Computed values

crystal & symmetry & system & functional & remark & result \\
\hline
an adlayer of atomic F on Ni/Si-terminated NiSi(111) & - & 1.16 nm² cell & r²SCAN+rVV10//rev-vdW-DF2 & not checked against measurements; the surface itself rearranges; at best metastable in rev-vdW-DF2; lies above a mixture of thinner and denser layers in rev-vdW-DF2; may be far too high, as forms that rebuild the surface were set aside & mean formation energy per adsorbate (13.0 per nm², against F2(g)) -3.97 eV \\
gaseous V(O)Me & - & name: methyloxovanadium & ωB97M-V//ωB97X-D3(BJ) & - & ground-state spin multiplicity 3 \\
(101)-oriented alpha-cristobalite SiO$_2$ with 4.9 Q3 Si-OH surface sites per nm² & - & band of the Hf-O stretch of OH bonded to Hf (one mode per cell) at the reacting site before the step Hf-O-H* + SiH3(NiPr2) → Hf-O-SiH3* + HNiPr2 (earlier: HfCl4 binds at O-H and loses Cl as HCl, then H2O replaces the grafted group's Cl with OH, releasing HCl (three times)), 1.6 nm² cell & rev-vdW-DF2 & - & mean length of the stretching bonds 1.925 Å \\
cubic BAs & F-43m & In on B's site, neutral, 1e20 defects/cm³ & r²SCAN + T-matrix and Boltzmann transport & this method missed its lab check & mean phonon-defect scattering rate from the force-constant change alone (1.5 THz) 0.20 ns⁻¹; mean phonon-defect scattering rate from the force-constant change alone (2 THz) 0.72 ns⁻¹; mean phonon-defect scattering rate from the force-constant change alone (3 THz) 6.3 ns⁻¹; mean phonon-defect scattering rate from the force-constant change alone (4 THz) 100 ns⁻¹; mean phonon-defect scattering rate from the force-constant change alone (6 THz) 64 ns⁻¹; mean phonon-defect scattering rate from the force-constant change alone (8 THz) 36 ns⁻¹ \\
the gas-phase ligand exchange MoO2Br2 + BCl3 → MoO2BrCl + BBrCl2 & - & - & ωB97X-D3(BJ) & - & Mo-Br distance (reacting bond in the first reactant) 2.38 Å; Mo-Br Mayer bond order (reacting bond in the first reactant) 1.03; Hirshfeld charge on the Mo in the first reactant 0.83 e; B-Cl distance (reacting bond in the second reactant) 1.74 Å; B-Cl Mayer bond order (reacting bond in the second reactant) 1.33; Hirshfeld charge on the B in the second reactant 0.16 e \\
pair of scandium atoms replacing aluminum at the 180-degree domain wall on (10-10) in wurtzite AlN & - & the zigzag inversion boundary IDB*, charge 0, defect at (0.333, 0.667, 0) and (0.333, -0.333, 0) of the non-polar parent's cell, one defect per 93 Å² of wall, wall moving held flat & LDA on r²SCAN+rVV10 geometries & not checked against measurements & barrier for the wall to step through the defect (easier direction) 2.787 eV; barrier for the wall to step through the defect (harder direction) 2.992 eV; highest overall climb for the wall to pass the defect (easier direction) 3.111 eV; highest overall climb for the wall to pass the defect (harder direction) 3.146 eV; barrier for the same area of wall without the defect 2.976 eV \\
step MoO$_2$Br$_2$* + Zn* → MoO$_2$Br* + ZnBr* on Mo(110) with a preadsorbed Zn coverage of 14.3 nm⁻² & - & 1.12 nm² cell & harmonic transition-state theory on optB88-vdW//rev-vdW-DF2 & the same calculation in rev-vdW-DF2 missed its lab check on clean surfaces' barriers; the barrier may be too low, as DFT didn't follow the whole path; DFT didn't follow the whole path; may be too fast, as any rise to the separated fragments isn't counted & log10 of the forward rate constant in s⁻¹ (200 °C, per site at unit coverages) 9.3; log10 of the forward rate constant in s⁻¹ (300 °C, per site at unit coverages) 10.0; log10 of the forward rate constant in s⁻¹ (400 °C, per site at unit coverages) 10.4 \\
clean Cu(111) & - & C atom (in C3H7Cl2Si; bonded to 3 H and C) of reacted Si(nPr)Cl3 (split into C3H7Cl2Si (on Cu) and Cl (on Cu)), coverage 1.14 per nm² & r²SCAN on r²SCAN+rVV10 geometries & other products may be lower; the hole is probably overscreened in this small cell; a charge-transfer final state, so the main line may lie higher & Bader charge of C (with the core hole, counting its charge) -1.12 e; adsorbate's gain of Bader electrons with the core hole (which overstates the charge transfer) 0.52 \\
monoclinic HfO$_2$ & - & substitutional selenium on the oxygen site, on the O site with 3 Hf neighbours at a mean 2.08 Å, net spin 0 μB at charge +2 and 1 μB at charge +1 & HSE & it has rearranged away from the named sites; one charge is never the lowest (negative U); the host also self-traps holes; such energies were too low in their lab check & vertical emission energy if radiative (hole capture at charge +1) 0.62 eV; vertical photoionization energy (hole release from charge +2) 4.67 eV \\
amorphous Al$_2$O$_3$ network & - & reaction Al-O + H2S → Al-SH + H-O of one molecule with one Al-O bond, at one 1.75 Å bond picked as typical, with the attacked Al bonded to 4 O, and the leaving O to 3 Al at angles of 123° and 132° to the bond & r²SCAN on r²SCAN+rVV10 geometries & the same calculation in r2SCAN+rVV10 missed its lab check on reaction energies; a learned potential made the glass; other bonds change too; the search is unsure in glasses with a metal; the attacked bond doesn't fully break & reaction energy (from the free gas and the empty glass, negative if favourable) 3.55 eV \\
w-Al$_{0.75}$Sc$_{0.25}$N:In with In at 8.33% of cation sites & - & stress-free, one quasi-random Al32Sc12In4N48 cell & r²SCAN & - & longitudinal sound speed along c at open circuit 8.77 km/s \\
O vacancy in the vicinity of the a-InGaZnO$_4$/a-SiO$_2$ interface (model no. 2) & - & 4.4 Å into the amorphous SiO2 from interface 1, at a site bonded to 2 Si & TASK & one site in one model; a metastable level in HSE06; the same calculation in HSE06 missed its lab check & transition level above valence band of amorphous InGaZnO4 (+1/0) 1.04 eV \\
diamond cubic Si & Fd-3m & interstitial B & HSE & a lower state may be missing; the guest may have taken a host atom's site; this method missed its lab check & transition level above valence band (+1/-1) 0.92 eV; transition level below conduction band (+1/-1) 0.22 eV \\
amorphous InGaZnO$_4$ cooled from the melt at 3 K/ps & - & O atom (bonded to 3 In and 1 Ga; 3.23 Å from the defect) at an O vacancy (charge 0; the missing O was bonded to 2 In and 1 Ga; nearest metals Ga at 1.6 Å, In at 1.8 Å, In at 2.4 Å, Ga at 3.3 Å and Zn at 3.4 Å) & HSE06 on r²SCAN geometries & such values missed their lab check; a learned potential made the glass & quadrupole coupling C_Q of ¹⁷O 4.34 MHz \\
the gas-phase ion-pair formation e⁻ + GaCl2(SMe) → GaCl(SMe)⁺ + Cl⁻ + e⁻ & - & - & r²SCAN-D4//ωB97X-D3(BJ) & not checked against measurements & thermochemical threshold energy at 0 K 8.09 eV \\
Zn/Ta co-doped rocksalt AlN with 33.3% Zn and 16.7% Ta on the cation sites & - & stress-free, one quasi-random Al24Zn16Ta8N48 cell & r²SCAN & the same calculation in r2SCAN+rVV10 missed its lab check & energy relative to the wurtzite phase 312.1 meV per formula unit \\
fluorine incorporated in place of oxygen in an amorphous In-Zn-O network (In-to-Zn ratio of 1 to 5) & - & at an O site originally bonded to Zn at 1.96 Å, Zn at 1.99 Å, Zn at 2.01 Å, Zn at 2.09 Å & HISS & a learned potential made the glass; not checked against measurements; one site in one model & reaction energy of filling the O vacancy (negative if favourable) (from ½F2, charge 0 when empty and +1 when filled, Fermi level at the conduction band minimum) -4.55 eV; reaction energy of filling the O vacancy (negative if favourable) (from ½F2, charge +2 when empty and +1 when filled, Fermi level at the conduction band minimum) -4.51 eV \\
gaseous Fe(C8H14NO)2 (C8H14NO has SMILES CC([O-])=CC(C)=NC(C)C) & - & from the crystal with space group Iba2, 4 formula units per primitive cell & r²SCAN on an unrelaxed geometry taken from a crystal & - & energy of the S = 1 state relative to the S = 2 state 94 kJ/mol; energy of the S = 0 state relative to the S = 2 state 208 kJ/mol \\
gaseous GeH2(NMe2)2⁺ & - & doublet, cation of: bis(dimethylamino)germane & ωB97X-D3(BJ) & - & Hirshfeld charge on the Ge atom 0.50 e; Hirshfeld charge on each lone H on the central Ge -0.01 e; least positive Hirshfeld charge on one dimethylamido ligand 0.04 e; most positive Hirshfeld charge on one dimethylamido ligand 0.49 e; Hirshfeld spin population on the Ge atom 0.03; Hirshfeld spin population on each lone H on the central Ge 0.01 \\
reaction 2 Al(CH3CH(CH2)CH3)3(g) + Ni(acac)2(g) → Ni(s) + 2 Al(CH3CH(CH2)CH3)2(acac)(g) + 2 CH3C(CH2)CH3(g) + H2(g) & - & acac: acetylacetonate & CCSD(T) with measured sublimation enthalpies & - & reaction enthalpy at 298 K -3.23 eV \\
bixbyite In$_2$O$_3$ & - & fluorine interstitial next to the fluorine interstitial, charge -1, spin 1/2, about C1 symmetry, nucleus: In with 6 O at 2.12 to 2.26 Å, 2.26 Å from the atom with the most spin & DD-PBE0 on HSE06 geometries & - & quadrupole coupling eQVzz/h of ¹¹⁵In 115 MHz; net spin on the atom (in its Voronoi cell) -0.003 electrons \\
MoSi$_2$ & #139 & isolated 1.78 nm thick (101) slab, 18 atomic layers, both faces Si-terminated and cut 0.99 Å above the next Mo layer, 300 K, current along [010] & RPBE on rescaled r²SCAN geometries & not checked against measurements & ballistic conductance per width 7.98 G₀/nm; ballistic conductance per cross-sectional area 0.345 ×10¹⁵ S/m²; ratio to the bulk's ballistic conductance per area 3.09; ratio to the bulk's conductivity (at the same constant relaxation time) 2.10 \\
V_O + 2F near the interface of a-Al$_2$O$_3$ on bixbyite In$_2$O$_3$(001) & - & 2.4 Å into the bixbyite In2O3 from interface 1 & HSE & one site in one model & net spin moment (charge state 0) 0.00 μB \\
β-Si3N4(0001) with 6.0 OH and 6.0 NH per nm² & - & reaction O-H* + HfCp2Me2 → O-Hf(C5H5)Me2* + CpH (HfCp2Me2 = bis(cyclopentadienyl)dimethylhafnium), 1.50 nm² cell & r²SCAN+rVV10 & the slab has a lower form & length of the new Hf-O bond in the product 1.97 Å \\
Al(CH$_3$)F* dissociation into AlF* and CH$_3$* on the Al/Co-terminated CoAl(110) surface & - & - & harmonic transition-state theory on optB88-vdW//rev-vdW-DF2 & the same calculation in rev-vdW-DF2 missed its lab check on barriers & log10 of the forward rate constant in s⁻¹ (200 °C) 8.2; log10 of the forward rate constant in s⁻¹ (300 °C) 8.8; log10 of the forward rate constant in s⁻¹ (400 °C) 9.2; log10 of the backward rate constant in s⁻¹ (300 °C, per site at unit coverages) 8.2 \\
monoclinic (P21/c) Hf0.5Zr0.5O2 with Y on 12.5% of the cation sites and Ta on 12.5% of the cation sites & - & stress-free, one quasi-random Hf12Zr12Y4Ta4O64 cell & r²SCAN+rVV10 & not checked against measurements & shortest edge of the pseudocubic cell 5.119 Å; middle edge of the pseudocubic cell 5.230 Å; longest edge of the pseudocubic cell 5.273 Å \\
Si(001)/SiO$_2$ interface & - & Si dangling bond (backed by three Si, a model of the Pb1 centre) near the interface, 0.6 Å into the Si from interface 2, total charge 0, reaction: Si• + H2 → Si-H + H & r²SCAN+rVV10 & one path at one site in one model; the same calculation in HSE06 missed its lab check & forward barrier 1.02 eV \\
Ca + Br system (two neutral atoms in free space) & - & lowest electronic state found, spin-unrestricted & scalar-relativistic r²SCAN & - & net number of unpaired spins (0.6 Å apart) 1; net number of unpaired spins (0.7 Å apart) 1; net number of unpaired spins (0.8 Å apart) 1; net number of unpaired spins (0.9 Å apart) 1; net number of unpaired spins (1 Å apart) 3; net number of unpaired spins (1.1 Å apart) 3 \\
acidic Si–O hydrolysis (cluster: Si(OH)$_2$F-OSi(OH)$_3$, model for: SiO$_2$, etchant: aq. H$_3$O⁺) & - & 3 further explicit waters, etchant at 1 mol/L, associative path & ωB97M-V/SMD//B3LYP-D4 & this method missed its lab check; probably too high, as the hydronium must stay beside the bond & Gibbs energy barrier at 25 °C (largest rise from the reactants or any minimum reached first) 80.8 kJ/mol; log10 of the Eyring rate per bond in s⁻¹ (25 °C, 1 mol/L of etchant) -1.4; log10 of the second-order Eyring rate constant per bond in L mol⁻¹ s⁻¹ (25 °C, dilute limit) -1.4 \\
zincite (ZnO) & - & substitutional sodium on the zinc site next to substitutional sulfur on the oxygen site, charge +3 & r²SCAN & such values missed their lab check, which had only other elements & initial-state Zn 2p binding-energy shift from the perfect crystal (one atom 3.1 Å from the defect's centre) 1.62 eV; initial-state Zn 2p binding-energy shift from the perfect crystal (one atom 3.3 Å from the defect's centre) 2.07 eV; initial-state Zn 2p binding-energy shift from the perfect crystal (one atom 3.4 Å from the defect's centre) 2.08 eV; initial-state Zn 2p binding-energy shift from the perfect crystal (mean over 2 atoms 3.6 Å from the defect's centre) 0.91 eV; initial-state Zn 2p binding-energy shift from the perfect crystal (mean over 2 atoms 4.1 Å from the defect's centre) 2.44 eV \\
gas-phase ion-pair formation e⁻ + HfI(NMe2)2 → Hf(NMe2)2⁺ + I⁻ + e⁻ & - & - & PBE0-D3(BJ)//ωB97X-D3(BJ) & not checked against measurements & thermochemical threshold energy at 0 K 6.53 eV \\
gas-phase reaction [AlMe2(NH2)]2 → 2 AlMe2(NH2) & - & - & CCSD(T)//PBE0-D3(BJ) & not checked against measurements & dissociation enthalpy at 298 K 234.4 kJ/mol \\